Calculated properties

Formula, Symmetry, Theory, Width of the photon-energy range with indefinite permittivity [eV], CIELAB chroma C*ab, Color coordinate L*, red–green coordinate a*, CIELAB b*, Minimum ħω_p over polarizations [eV]
La2SbO, No. 129, r²SCAN, 0.42, 7, 62.2, -5, -6, 1.27